Simulation summary

We ran r²SCAN on SrGeOS2 (P2_12_12_1) and found that its formation energy is -1.73 eV per atom. When Sr2Rh3IrGe4 (P-4m2) is calculated with r²SCAN, the formation energy is -0.82 eV per atom. When NdMnPO (P4/nmm) is calculated with r²SCAN, the field gradient Vzz (Mn) is 3.02 ×10²¹ V/m², the field gradient's asymmetry (Mn) is 0.00, the quadrupole coupling size (Mn) is 24.1 MHz, the highest NQR line (Mn) is 7.23 MHz, the field gradient Vzz (P) is -1.90 ×10²¹ V/m² and the field gradient's asymmetry (P) is 0.00. We ran r2SCAN+rVV10 on Hg3(BF4)2 (R-3m) and found that its volume is 15.2 Å³ per atom.